First-principles data

1. hydroxylated α-Al2O3(0001) slab with 15.3 bridging OH per nm² of surface, ordered monolayer of the aminosilane C8H21NSi (O-H* + R-SiMe2(NMe2) → O-SiMe2R* + HNMe2, R = butyl), Γ = 3.41 molecules nm⁻², 2/cell: rev-vdW-DF2 (remark: this kind of calculation missed its lab check) monolayer thickness (from the uncoated surface's top atom to the molecules', not counting H) 6.4 Å
2. pristine (0001) facet of Ru, ordered monolayer of the thiol C4H10S (R-SH → RS* + ½ H2, R = butyl), Γ = 3.97 molecules nm⁻², 1/cell: rev-vdW-DF2 (remark: this kind of calculation missed its lab check) monolayer thickness (from the uncoated surface's top atom to the molecules', not counting H) 5.5 Å
3. bare Cu2O(111) surface, ordered monolayer of the thiol C8H18S (R-SH → RS* + H*, R = octyl, H* on a surface anion), Γ = 4.84 molecules nm⁻², 3/cell: rev-vdW-DF2 (remark: this kind of calculation missed its lab check; a non-stoichiometric surface may be more stable; the molecules pull a cation off the surface, and may etch it) monolayer thickness (from the uncoated surface's top atom to the molecules', not counting H) 10.1 Å
4. bare TiN(100) surface, ordered monolayer of the thiol C12H10S (R-SH → RS* + ½ H2, R = biphenyl-4-yl), Γ = 3.74 molecules nm⁻², 1/cell: rev-vdW-DF2 (remark: this kind of calculation missed its lab check) monolayer thickness (from the uncoated surface's top atom to the molecules', not counting H) 8.7 Å
5. pristine (111) facet of Cu, ordered monolayer of C6H6O (R-OH → RO* + ½ H2, R = phenyl), Γ = 4.55 molecules nm⁻², 2/cell: rev-vdW-DF2 (remark: this kind of calculation missed its lab check) monolayer thickness (from the uncoated surface's top atom to the molecules', not counting H) 5.6 Å
6. pristine (110) facet of W, ordered monolayer of the thiol C6H6S (R-SH → RS* + ½ H2, R = phenyl), Γ = 4.04 molecules nm⁻², 2/cell: rev-vdW-DF2 (remark: this kind of calculation missed its lab check) monolayer thickness (from the uncoated surface's top atom to the molecules', not counting H) 6.1 Å
7. (001) face of bare monoclinic WO3, ordered monolayer of the phosphonic acid C12H27O3P (R-PO(OH)2 → RPO3H* + H*, R = dodecyl, H* on a surface anion), Γ = 3.69 molecules nm⁻², 2/cell: rev-vdW-DF2 (remark: this kind of calculation missed its lab check; protons moved, so the layer isn't quite the equation's product) monolayer thickness (from the uncoated surface's top atom to the molecules', not counting H) 12.0 Å
8. pristine (110) facet of Mo, ordered monolayer of the sulfonic acid C8H18O3S (R-SO3H → RSO3* + ½ H2, R = octyl), Γ = 4.77 molecules nm⁻², 1/cell: rev-vdW-DF2 (remark: this kind of calculation missed its lab check) monolayer thickness (from the uncoated surface's top atom to the molecules', not counting H) 11.5 Å
9. (101) face of α-cristobalite (SiO2) bearing 4.9 single silanol groups per square nanometre, ordered monolayer of the aminosilane C11H19NSi (O-H* + R-SiMe2(NMe2) → O-SiMe2R* + HNMe2, R = benzyl), Γ = 2.45 molecules nm⁻², 2/cell: rev-vdW-DF2 (remark: this kind of calculation missed its lab check) monolayer thickness (from the uncoated surface's top atom to the molecules', not counting H) 5.8 Å
10. (-111) face of bare monoclinic HfO2, ordered monolayer of the amine C10H6F17N (R-NH2 → RNH2*, R = 1H,1H,2H,2H-perfluorodecyl), Γ = 2.29 molecules nm⁻², 1/cell: rev-vdW-DF2 (remark: this kind of calculation missed its lab check) monolayer thickness (from the uncoated surface's top atom to the molecules', not counting H) 9.1 Å
11. pristine (111) facet of Au, ordered monolayer of the carboxylic acid C19H38O2 (R-COOH → RCOO* + ½ H2, R = octadecyl), Γ = 5.49 molecules nm⁻², 2/cell: rev-vdW-DF2 (remark: this kind of calculation missed its lab check; without the herringbone reconstruction) monolayer thickness (from the uncoated surface's top atom to the molecules', not counting H) 23.1 Å